Calculated properties

Crystal & Symmetry & System & Functional & Result \\
\hline
AgSeO₃ & - & two-dimensional crystal & PBEsol & mean density of states in a window of roughly ±0.4 eV centred on EF 0.434 states/eV per atom \\
ScNi2Zn10 & P-1 & Co substituting for Ni, 1 in 4 & HSE06 & mean density of states in a window of roughly ±0.4 eV centred on EF 0.327 states/eV per atom \\
ScZr2Zn3 & P4/mmm & neutral Zr vacancy, 24-atom cell & mBEEF & mean density of states in a window of roughly ±0.4 eV centred on EF 0.786 states/eV per atom \\
monoclinic Zr₃Pd₃Zn₂Al & Cm & gallium at the zinc position (Ga_{Zn}), 1 in every 12 substituted & HSE06 & mean density of states in a window of roughly ±0.4 eV centred on EF 0.498 states/eV per atom \\
Sn5Ge7 & P3 & Mn substituting for Sn (next to 1 Ge and 3 Sn), 1 in 15 & revTPSS & mean density of states in a window of roughly ±0.4 eV centred on EF 0.177 states/eV per atom; electron spin polarization in an energy window around EF 11.79 %; total spin magnetic moment of the cell 4.006 μ_B; largest on-site spin moment 3.746 μ_B \\
tetragonal NbIr₂Cu & I4/mmm & iron at the copper position (Fe_{Cu}), 20% Fe substitution & r2SCAN & mean density of states in a window of roughly ±0.4 eV centred on EF 0.573 states/eV per atom; electron spin polarization in an energy window around EF -7.56 %; total spin magnetic moment of the cell 3.377 μ_B; largest on-site spin moment 3.106 μ_B \\
orthorhombic TiCoAl & Cmcm & - & LDA & mean density of states in a window of roughly ±0.4 eV centred on EF 0.829 states/eV per atom \\
hexagonal La₁₀Sn₃Sb₃ & P-62m & neutral vacancy on the lanthanum sublattice (V_{La}) (next to 10 La, 3 Sb and 2 Sn), simulation box of 32 atoms & r2SCAN-L & mean density of states in a window of roughly ±0.4 eV centred on EF 1.014 states/eV per atom \\
tetragonal Zr₅IrGa₂ & I4/mmm & - & optB88-vdW & mean density of states in a window of roughly ±0.4 eV centred on EF 0.906 states/eV per atom \\
PdNi2Ge2 & P1 & Au substituting for Pd (12-fold site), 1 in 6 & LDA & mean density of states in a window of roughly ±0.4 eV centred on EF 0.437 states/eV per atom \\
tetragonal HfZnGa₂ & P4/mmm & - & TM & mean density of states in a window of roughly ±0.4 eV centred on EF 0.267 states/eV per atom \\
hexagonal Mg₂Si & P-62m & arsenic at the silicon position (As_{Si}) (site 2 of 2), 1 in every 18 substituted & HISS & mean density of states in a window of roughly ±0.4 eV centred on EF 0.135 states/eV per atom \\
tetragonal CaAgAl₆ & P4/mmm & neutral vacancy on the calcium sublattice (V_{Ca}), simulation box of 32 atoms & PBEsol & mean density of states in a window of roughly ±0.4 eV centred on EF 0.290 states/eV per atom \\
cubic Sc₃NbO & Pm-3m & - & PBEsol & mean density of states in a window of roughly ±0.4 eV centred on EF 1.040 states/eV per atom \\
GeSi4C2 & Cm & - & HSE06 & mean density of states in a window of roughly ±0.4 eV centred on EF 0.133 states/eV per atom \\
cubic CoSeS & P2₁3 & - & PBEsol & mean density of states in a window of roughly ±0.4 eV centred on EF 0.732 states/eV per atom \\
hexagonal Ca₅Mg & P-62m & neutral vacancy on the calcium sublattice (V_{Ca}) (next to 10 Ca and 2 Mg), simulation box of 36 atoms & PBEsol & mean density of states in a window of roughly ±0.4 eV centred on EF 1.145 states/eV per atom \\
cubic NbV₂ & Fd-3m & - & HSE06 & mean density of states in a window of roughly ±0.4 eV centred on EF 1.062 states/eV per atom \\
rhombohedral BaSrPdAl & R3m & zinc at the aluminum position (Zn_{Al}), 1 in every 7 substituted & PBEsol & mean density of states in a window of roughly ±0.4 eV centred on EF 0.872 states/eV per atom \\
TiRhCu2 & P4/mmm & - & r2SCAN & mean density of states in a window of roughly ±0.4 eV centred on EF 0.860 states/eV per atom \\
NbMnAu2 & P4/mmm & neutral Au-on-Mn antisite, 32-atom cell & r2SCAN & mean density of states in a window of roughly ±0.4 eV centred on EF 0.566 states/eV per atom; electron spin polarization in an energy window around EF 0.41 %; total spin magnetic moment of the cell 4.589 μ_B; largest on-site spin moment 4.100 μ_B \\
tetragonal Sr₂Au₄ZnGe₃ & P-4m2 & - & PBEsol & mean density of states in a window of roughly ±0.4 eV centred on EF 0.406 states/eV per atom \\
tetragonal V₃B₂ & P4/mbm & - & AM05 & mean density of states in a window of roughly ±0.4 eV centred on EF 0.403 states/eV per atom \\
trigonal Nb₂C & P-3m1 & - & r2SCAN+D3(BJ)-ATM & mean density of states in a window of roughly ±0.4 eV centred on EF 0.438 states/eV per atom \\